Simulation summary

Compound	Space group	System	Theory	Remark	Result
Bi₃SbS₆	P2₁/m, #11	-	r2SCAN+rVV10	-	calculated monolayer band gap 1.36 eV; calculated smallest direct gap of the isolated layer 1.41 eV; calculated Eg (monolayer, with SOC) 1.02 eV
Mn₃Fe₂Si₃ (101̄1) surface	P6₃/mcm, #193	top layer Mn, then FeSi	r2SCAN	-	vacuum work function 4.2 eV
C₂₀H₂₆MnN₄O₁₂S₂ (11̄0) surface	P1̄, #2	top layer H (out of MnC₂H₄N₂O₄), then C (out of C₄O), HN (out of H₂N), C (out of CH₂), H (out of HO₂), C (out of CH) and CH, from the bulk band edges	r2SCAN+rVV10	-	electron affinity χ 4.0 eV
monoclinic gallium oxide	-	chromium at an interstitial site	HSE06	further charges may be stable	ε(4+/3+) − Ev 0.53 eV; Ec − ε(4+/3+) 3.67 eV; ε(3+/1+) − Ev 3.66 eV; Ec − ε(3+/1+) 0.55 eV; ε(1+/0) − Ev 4.02 eV; Ec − ε(1+/0) 0.19 eV
AgMgF₃ (011̄2) surface	R3̄c, #167	top layer F, then Mg, from the bulk band edges	HSE06	-	E_vac − E_VBM 7.5 eV
alpha-alumina	R3̄c, #167	pair made of a substitutional lanthanum impurity at the aluminum site and a substitutional yttrium impurity at the aluminum site	r2SCAN	-	ε(2+/1+) − Ev -0.13 eV; ε(1+/0) − Ev 0.45 eV; ε(0/1−) − Ev 7.08 eV
A-lanthanum oxide	-	pair made of a substitutional hafnium impurity at the lanthanum site and the lanthanum vacancy	HSE06	Hf_La–v_La(-4) may not be converged	ε(3−/4−) − Ev 5.18 eV; Ec − ε(3−/4−) 0.13 eV
Li₇NbO₆	R3, #146	niobium-on-lithium antisite, 3a (0, 0, 0)	r2SCAN with HSE06 band edges	The perfect crystal gains by a distortion that a defect or a carrier set off in another calculation, so it is probably unstable at 0 K, and these numbers are for the undistorted form	unpaired-spin count for q = +4 0.00; unpaired-spin count for q = +3 1; unpaired-spin count for q = +2 0.00; unpaired-spin count for q = +1 1; unpaired-spin count for q = 0 0.00; unpaired-spin count for q = -1 1